Compound & Case & Method & Remark & Result \\
\hline
amorphous SiO2 surface with 4.1 fluorine atoms per square nanometer & etch step (*O)2SiF2 + H(g) → (*O)SiHF2 + *O• (H• breaking the Si-O back bond, from the Si side), site starting with two Si–F bonds (1.56, 1.58 Å) and two Si–O bonds (1.60, 1.61 Å) on one Si, rupture of the 1.60 Å bond, 1.45 nm² per cell & HSE06-D3(BJ)//r2SCAN+rVV10 with a ωB97M-V cluster correction & r2SCAN+rVV10 missed its lab check on barriers; a lower path may exist; one patch of a glass that a learned potential made; one site of one small amorphous model; semilocal DFT tends to lower or remove radicals' barriers; the surface is metastable, as it has a lower form & activation barrier (from the adsorbed state) 2.62 eV; transition-state energy (relative to the separated reactants) 2.65 eV; reverse barrier 0.69 eV; overall barrier (largest rise from any state to a later one) 2.65 eV \\
slab of Si(110) whose top-layer atoms are each capped with one F & etch step (*Si)SiF3 → *SiF + SiF2(g) (SiF2 leaving; once the site has reacted with 2 F2), supercell cross-section 1.25 nm² & HSE06-D3(BJ)//r2SCAN+rVV10 with a ωB97M-V cluster correction & r2SCAN+rVV10 missed its lab check on barriers & activation barrier 1.52 eV \\